Relaxed structures from a DFT study of one S atom on free-standing graphene with a six-atom hole (one ring)

They can include metastable forms, forms that only their symmetry keeps from distorting, and reference structures, such as a clean host or a free molecule. Many lattices were held, and may come from another functional. Learned potentials proposed many of the starting structures, and made any amorphous part.

A sheet (66 C and 1 S atoms), relaxed in r2SCAN+rVV10:
67
Lattice="14.7365 0 0 -7.3683 12.7622 0 0 0 14" pbc="T T F"
S 13.467 0 0.019
C 3.687 0.716 0.022
C 6.138 0.71 0.019
C 8.569 0.708 0.016
C 10.987 0.703 0.016
C 12.247 1.3 0.017
C 4.92 1.431 0.021
C 7.357 1.423 0.018
C 9.789 1.424 0.016
C 2.546 1.479 0.023
C 12.318 2.73 0.018
C 4.931 2.849 0.02
C 7.377 2.845 0.018
C 9.83 2.827 0.017
C 0.051 2.916 0.021
C 2.493 2.852 0.022
C -1.195 3.488 0.019
C 8.606 3.548 0.017
C 11.091 3.481 0.017
C 1.262 3.562 0.022
C 3.719 3.569 0.021
C 6.16 3.561 0.019
C -1.2 4.93 0.019
C 11.088 4.917 0.019
C 1.26 4.984 0.021
C 3.716 4.992 0.02
C 6.163 4.979 0.019
C 8.613 4.96 0.018
C -2.429 5.638 0.019
C 9.861 5.642 0.019
C 0.021 5.659 0.02
C 2.491 5.702 0.02
C 4.938 5.702 0.019
C 7.39 5.679 0.019
C -2.43 7.061 0.02
C 0.022 7.084 0.019
C 2.492 7.12 0.019
C 4.939 7.125 0.019
C 7.389 7.104 0.02
C 9.859 7.061 0.02
C -3.652 7.771 0.021
C -1.205 7.785 0.02
C 1.245 7.802 0.019
C 3.72 7.846 0.018
C 6.168 7.833 0.019
C 8.629 7.779 0.021
C -3.649 9.194 0.022
C -1.208 9.202 0.02
C 1.238 9.215 0.018
C 8.63 9.201 0.022
C 3.722 9.281 0.017
C 6.173 9.275 0.019
C 7.42 9.847 0.021
C -4.876 9.912 0.023
C -2.437 9.914 0.022
C 0.008 9.918 0.019
C 2.462 9.936 0.017
C 4.95 10.033 0.018
C -4.822 11.284 0.023
C -2.448 11.332 0.022
C -0.011 11.34 0.018
C 2.421 11.339 0.016
C 4.879 11.462 0.017
C -3.682 12.047 0.023
C -1.23 12.053 0.02
C 1.201 12.055 0.016
C 3.618 12.06 0.016
